| Crystal | Symmetry | System | Method | Result | expt. |
|---|---|---|---|---|---|
| MoFeGa2Ge2 | P-4m2, no. 115 | +0.8% uniaxial strain along [100] | DFT-LDA | cell length c 5.758 Å; theoretical density 7.946 g cm⁻³; mean NN distance 2.489 Å; shortest Fe nearest-neighbour distance 2.537 Å; longest Fe bond length in the first coordination shell 2.815 Å; mean transverse strain ε_trans -0.299 % | - |
| CuIn2GeO6 | P-6m2, no. 187 | +3% biaxial strain in the (11-20) plane | DFT (r2SCAN) | largest local spin magnetic moment μ_spin 0.748 μB | - |
| PbSi7C4Ge4 | P3m1 | - | SevenNet-l3i5 (machine-learned potential) | frequency of the lowest Γ-point optical mode (negative values denote imaginary frequencies) 21.52 cm-1 | - |
| germanium phosphide | - | 2D sheet, +0.5% biaxial strain in its plane | DFT (r2SCAN) | mean NN distance 2.343 Å; distance between the outermost atomic planes 4.872 Å; shortest P nearest-neighbour distance 2.334 Å; longest P bond length in the first coordination shell 2.376 Å | - |
| Ga4Al3N4As3 | Cm, no. 8 | - | DFT (PBEsol) | average volume per atom 15.1 Å^3/atom | - |
| OsCoNiSi6 | Imm2, no. 44 | - | DFT-LDA | average volume per atom 13.4 Å^3/atom | - |
| RbScOSe | Pmm2, no. 25 | - | DFT (r2SCAN) | calculated minimum direct energy gap 0.954 eV | - |
| WTa | P21/m, no. 11 | - | MACE-MPA-0 (machine-learned potential) | average volume per atom 17.1 Å^3/atom | - |
| Co2RuSi | Fm-3m, no. 225 | on the lattice of Co2MnSi | DFT (PBE) | density of states N(E) averaged over approximately EF ± 0.2 eV 1.346 states/eV per atom; mean Fermi speed 2.105 10⁵ m/s; spin polarization near EF -55.51 %; largest local spin magnetic moment μ_spin 1.239 μB | - |
| 3R-ScCuO2 | - | +2.4% uniaxial strain along [0001] | rigid-ion Morse (force field) | energy relative to the unstrained structure 10.20 meV per atom; applied uniaxial stress (σ > 0 for tension) 10.49 GPa | - |
| V2ZrSnH2 | Pmm2, no. 25 | - | DFT (PBEsol) | E_form -0.19 eV per atom | - |
| ordered GaP0.25As0.75 | Amm2, no. 38 | - | r²SCAN+rVV10 | me* 0.09 m_0 | GaP0.25As0.75 (alloy, F-43m): electron mass = 0.15 m_e (5.7e+18 carriers per cm³, 300 K, n-type, reflectivity and Faraday rotation) |